Simulation summary

crystal, case, method, remark, net Rh growth per cycle (400 °C) [atoms/nm²]
Rh thermal ALD process [RhCl(PF3)2]2/CH3OH on Rh(111), "doses: 10 Pa for 2 s then 100 Pa for 10 s, with 5 s purges", a mean-field microkinetic model on optB88-vdW//rev-vdW-DF2 (worse than guessing on published processes), "this model missed its lab check; unlimited, CVD-like growth from an endless supply of gas", 5.0